{"formula": "In5Al2P4As3", "sg": "R3m", "case": "+2.4% biaxial strain in the (0001) plane, other dimensions held", "xc": "r²SCAN", "lowest Γ-point phonon frequency excluding acoustic modes (imaginary reported as negative) [cm^-1]": 31.12}
{"formula": "cubic Ni4RhTa", "sg": "F-43m", "case": "+0.75% biaxial strain in the (001) plane", "xc": "r²SCAN", "lowest Γ-point phonon frequency excluding acoustic modes (imaginary reported as negative) [cm^-1]": 115.3}
{"formula": "tetragonal Fr2I5NbSe", "sg": "I4mm", "xc": "PET-MAD-S 1.6 (machine-learned potential)", "lowest Γ-point phonon frequency excluding acoustic modes (imaginary reported as negative) [cm^-1]": -40.13}
{"formula": "orthorhombic ordered ZnS0.25Se0.5Te0.25", "sg": "Amm2", "xc": "PET-OMAD-S (machine-learned potential)", "lowest Γ-point phonon frequency excluding acoustic modes (imaginary reported as negative) [cm^-1]": 42.70, "isotropic average of the lattice thermal conductivity tensor at 300 K [W/m·K]": 9.544, "isotropic average of the lattice thermal conductivity tensor at 300 K in the absence of isotopic disorder [W/m·K]": 9.905}
{"formula": "monoclinic Al2In2N3P", "sg": "Cm", "case": "+1.5% uniaxial strain along [001], other dimensions held", "xc": "PBEsol", "lowest Γ-point phonon frequency excluding acoustic modes (imaginary reported as negative) [cm^-1]": 85.90}
{"formula": "trigonal C2NTi3", "sg": "P-3m1", "case": "+0.8% uniaxial strain along [1-100]", "xc": "r²SCAN", "lowest Γ-point phonon frequency excluding acoustic modes (imaginary reported as negative) [cm^-1]": 178.8}
{"formula": "trigonal ordered GaSe0.5S0.5", "sg": "P3m1", "case": "+1.5% uniaxial strain along [1-100]", "xc": "HSE06+D3(BJ)", "lowest Γ-point phonon frequency excluding acoustic modes (imaginary reported as negative) [cm^-1]": 24.00}
{"formula": "hexagonal CsPbSb", "sg": "P63mc", "xc": "r²SCAN", "lowest Γ-point phonon frequency excluding acoustic modes (imaginary reported as negative) [cm^-1]": 25.52, "c-axis lattice thermal conductivity at 300 K [W/m·K]": 0.931}
{"formula": "rhombohedral Al2S5SeZn3", "sg": "R3", "case": "-1.5% biaxial strain in the (0001) plane", "xc": "PBEsol", "lowest Γ-point phonon frequency excluding acoustic modes (imaginary reported as negative) [cm^-1]": 74.15, "average electronic part of the relative permittivity": 5.833, "zero-frequency electronic refractive index (directional average)": 2.415, "ne − no": 0.043}
{"formula": "monoclinic C2H2O4", "sg": "P21/c", "case": "at 4 GPa", "xc": "HSE06+D3(BJ)", "lowest Γ-point phonon frequency excluding acoustic modes (imaginary reported as negative) [cm^-1]": 93.45}
{"formula": "D022-GaMn3", "case": "+1% uniaxial strain along [001]", "xc": "PBEsol", "lowest Γ-point phonon frequency excluding acoustic modes (imaginary reported as negative) [cm^-1]": 163.8}
{"formula": "Lu3TaO7", "sg": "C2221", "case": "on the lattice of La3TaO7", "xc": "PBEsol", "lowest Γ-point phonon frequency excluding acoustic modes (imaginary reported as negative) [cm^-1]": -84.89}
{"formula": "rhombohedral I2Pb2Te", "sg": "R-3m", "xc": "r2SCAN+rVV10", "lowest Γ-point phonon frequency excluding acoustic modes (imaginary reported as negative) [cm^-1]": 39.63}
{"formula": "MoNbAl2", "sg": "P4/mmm", "xc": "PET-OMat-S (machine-learned potential)", "lowest Γ-point phonon frequency excluding acoustic modes (imaginary reported as negative) [cm^-1]": 184.7}
{"formula": "trigonal AlIn5P6", "sg": "P3m1", "xc": "PET-MAD-S 1.6 (machine-learned potential)", "lowest Γ-point phonon frequency excluding acoustic modes (imaginary reported as negative) [cm^-1]": 35.53}
{"formula": "tetragonal AlGa2LaMg", "sg": "I-4m2", "xc": "PET-OMat-S (machine-learned potential)", "lowest Γ-point phonon frequency excluding acoustic modes (imaginary reported as negative) [cm^-1]": 83.43}
{"formula": "NbHf2SiC4", "sg": "P3m1", "xc": "HSE06", "lowest Γ-point phonon frequency excluding acoustic modes (imaginary reported as negative) [cm^-1]": 55.74}
{"formula": "cubic ordered Mg0.5Zn0.5Sr", "sg": "Fm-3m", "xc": "MACE-MPA-0 (machine-learned potential)", "lowest Γ-point phonon frequency excluding acoustic modes (imaginary reported as negative) [cm^-1]": 60.10}
{"formula": "tetragonal Ag2MnSnTe4", "sg": "I-42m", "xc": "r²SCAN", "lowest Γ-point phonon frequency excluding acoustic modes (imaginary reported as negative) [cm^-1]": 31.73}
{"formula": "BaSrPt2Ge6", "sg": "Amm2", "xc": "r²SCAN", "lowest Γ-point phonon frequency excluding acoustic modes (imaginary reported as negative) [cm^-1]": 82.27}
{"formula": "tetragonal CuPtW", "sg": "P4/nmm", "xc": "PBEsol", "lowest Γ-point phonon frequency excluding acoustic modes (imaginary reported as negative) [cm^-1]": 53.53}
{"formula": "Ru6ZnSi", "sg": "P4/mmm", "case": "on the lattice of Fe6ZnSi", "xc": "r²SCAN", "lowest Γ-point phonon frequency excluding acoustic modes (imaginary reported as negative) [cm^-1]": -113.3}
{"formula": "orthorhombic PtTiZn", "sg": "Cmcm", "xc": "SevenNet-l3i5 (machine-learned potential)", "lowest Γ-point phonon frequency excluding acoustic modes (imaginary reported as negative) [cm^-1]": 47.11}
{"formula": "monoclinic Ag2S4SnZn", "sg": "Pc", "case": "+1.5% biaxial strain in the (001) plane, other dimensions held", "xc": "r²SCAN", "lowest Γ-point phonon frequency excluding acoustic modes (imaginary reported as negative) [cm^-1]": 35.99}